Simulation summary

compound & symmetry & method & result \\
\hline
tetragonal Al1 B1 Ta1 Ti2 & P4/mmm, tetragonal & HSE06 hybrid DFT & elastic constant C33 404.1 GPa; elastic constant C44 84.29 GPa; Voigt-Reuss-Hill Poisson ratio ν_VRH 0.225; aggregate compressional wave velocity V_P 6.777 km s⁻¹; polycrystalline transverse sound velocity 4.038 km s⁻¹; Θ_D (elastic) 534.3 K \\
rhombohedral Ca1 Mg1 S2 & R3̄m, rhombohedral & r2SCAN meta-GGA & elastic constant C33 132.2 GPa; elastic constant C44 47.83 GPa; Voigt-Reuss-Hill Poisson ratio ν_VRH 0.233; aggregate compressional wave velocity V_P 7.038 km s⁻¹; polycrystalline transverse sound velocity 4.152 km s⁻¹; Θ_D (elastic) 502.5 K \\
SnGe3Si6 & I-4m2 & DFT-LDA & elastic constant C33 141.8 GPa; elastic constant C44 69.10 GPa; Voigt-Reuss-Hill Poisson ratio ν_VRH 0.217; empirically estimated Vickers hardness 8.756 GPa; aggregate compressional wave velocity V_P 6.395 km s⁻¹; polycrystalline transverse sound velocity 3.842 km s⁻¹ \\
rhombohedral C2 Mo2 Nb1 & R3̄m, rhombohedral & GGA-PBEsol & elastic constant C33 479.2 GPa; elastic constant C44 96.53 GPa; orientationally averaged unscreened plasma frequency 5.737 eV; in-plane Drude plasma frequency 6.195 eV; ħω_p,c 4.690 eV; ρ × λ (directional average) 8.484 10⁻¹⁶ Ω m² \\
PdHgF6 & R-3 & GGA-PBEsol & elastic constant C33 52.77 GPa; elastic constant C44 21.45 GPa; Voigt-Reuss-Hill Poisson ratio ν_VRH 0.313; aggregate compressional wave velocity V_P 2.595 km s⁻¹; polycrystalline transverse sound velocity 1.353 km s⁻¹; Θ_D (elastic) 186.8 K \\
rhombohedral Hf2 In2 N1 & R3̄m, rhombohedral & GGA-PBEsol & elastic constant C33 228.1 GPa; elastic constant C44 47.88 GPa; orientationally averaged unscreened plasma frequency 4.438 eV; in-plane Drude plasma frequency 4.791 eV; ħω_p,c 3.630 eV; ρ × λ (directional average) 16.65 10⁻¹⁶ Ω m² \\
tetragonal Pt1 Si2 Ti2 & P4/mbm, tetragonal & GGA-PBEsol & elastic constant C33 226.4 GPa; elastic constant C44 125.0 GPa; Voigt-Reuss-Hill Poisson ratio ν_VRH 0.258; aggregate compressional wave velocity V_P 6.372 km s⁻¹; polycrystalline transverse sound velocity 3.639 km s⁻¹; Θ_D (elastic) 493.9 K \\
trigonal Al2 Ba2 O9 Sr1 Zr1 & P3̄m1, trigonal & GGA-PBEsol & elastic constant C33 263.4 GPa; elastic constant C44 77.22 GPa; maximum phonon frequency at Γ (simulation cell) 728.4 1/cm; alloy formation enthalpy from the P3̄m1 parent compounds Sr₃ZrAl₂O₉ and Ba₃ZrAl₂O₉ 1.746 meV atom⁻¹; Voigt-Reuss-Hill Poisson ratio ν_VRH 0.277; aggregate compressional wave velocity V_P 6.705 km s⁻¹ \\
BaHfN2 & P4/nmm & GGA-PBEsol & elastic constant C33 140.9 GPa; elastic constant C44 33.78 GPa; Voigt-Reuss-Hill Poisson ratio ν_VRH 0.334; aggregate compressional wave velocity V_P 4.592 km s⁻¹; polycrystalline transverse sound velocity 2.291 km s⁻¹; Θ_D (elastic) 295.0 K \\
tetragonal Ba1 Bi1 Ca1 F1 & P4/nmm, tetragonal & DFT-LDA & elastic constant C33 51.82 GPa; elastic constant C44 22.24 GPa; Voigt-Reuss-Hill Poisson ratio ν_VRH 0.285; aggregate compressional wave velocity V_P 3.329 km s⁻¹; polycrystalline transverse sound velocity 1.826 km s⁻¹; Θ_D (elastic) 199.1 K \\
tetragonal Au1 Ca1 Cu1 Si2 & I4̄m2, tetragonal & GGA-PBEsol & elastic constant C33 200.1 GPa; elastic constant C44 55.59 GPa; orientationally averaged unscreened plasma frequency 5.538 eV; in-plane Drude plasma frequency 5.293 eV; ħω_p,c 5.996 eV; ρ × λ (directional average) 14.14 10⁻¹⁶ Ω m² \\
tetragonal Si11 Sn1 & P4̄m2, tetragonal & GGA-PBEsol & elastic constant C33 143.6 GPa; elastic constant C44 66.52 GPa; Voigt-Reuss-Hill Poisson ratio ν_VRH 0.238; empirically estimated Vickers hardness 8.354 GPa; aggregate compressional wave velocity V_P 7.576 km s⁻¹; polycrystalline transverse sound velocity 4.440 km s⁻¹ \\
rhombohedral Ni1 Ta2 V3 & R3̄m, rhombohedral & GGA-PBEsol & elastic constant C33 391.2 GPa; elastic constant C44 89.20 GPa; Voigt-Reuss-Hill Poisson ratio ν_VRH 0.319; aggregate compressional wave velocity V_P 5.495 km s⁻¹; polycrystalline transverse sound velocity 2.836 km s⁻¹; Θ_D (elastic) 391.4 K \\
rhombohedral B2 Ba1 O6 Y1 & R3̄, rhombohedral & GGA-PBEsol & elastic constant C33 76.26 GPa; elastic constant C44 24.63 GPa; Voigt-Reuss-Hill Poisson ratio ν_VRH 0.346; aggregate compressional wave velocity V_P 5.307 km s⁻¹; polycrystalline transverse sound velocity 2.575 km s⁻¹; Θ_D (elastic) 356.6 K \\
tetragonal As2 Cu3 Mo1 & P4̄m2, tetragonal & HSE06 hybrid DFT & elastic constant C33 246.7 GPa; elastic constant C44 21.06 GPa; Voigt-Reuss-Hill Poisson ratio ν_VRH 0.361; aggregate compressional wave velocity V_P 4.703 km s⁻¹; polycrystalline transverse sound velocity 2.193 km s⁻¹; Θ_D (elastic) 299.8 K \\
CaMg6Y & P-6m2 & GGA-PBEsol & elastic constant C33 79.32 GPa; elastic constant C44 19.28 GPa; Voigt-Reuss-Hill Poisson ratio ν_VRH 0.326; aggregate compressional wave velocity V_P 4.970 km s⁻¹; polycrystalline transverse sound velocity 2.528 km s⁻¹; Θ_D (elastic) 287.2 K \\